With r²SCAN, we obtain for TbB12 [Fm-3m] an interband ε_2 at 3 eV of 9.2 and an interband ε_2 at 5 eV of 7.2.
With r2SCAN+rVV10 shifted to the HSE06 gap, we obtain for monoclinic RbCsSiTe3 [C2/m] a calculated absorption threshold measured from the band-gap energy of 0.51 eV, a photon energy at which the direct absorption coefficient reaches 10 μm⁻¹ of 3.12 eV, a direct contribution to the absorption coefficient at 589 nm of 0.86 per μm and an ideal solar cell efficiency for a 0.5 μm thick absorber with direct absorption only of 14.7 %.
Calculations on CoRh9Pt2 [P4/mmm] with r²SCAN yield a plasma frequency of 6.12 eV, a root mean square (RMS) electron velocity on the Fermi surface of 4.07 ×10⁵ m/s, a ρ_0λ product of 5.83 ×10⁻¹⁶ Ω m², a lowest free-carrier plasma energy of 5.66 eV, a largest principal plasma frequency of 6.34 eV and a best-axis ρλ of 5.45 ×10⁻¹⁶ Ω m².
Calculations on hexagonal GaRuSc [P-62m] with r²SCAN yield a real part of the dielectric constant at a wavelength of 633 nm of -2.6 and a dielectric loss factor ε″ at 633 nm wavelength of 24.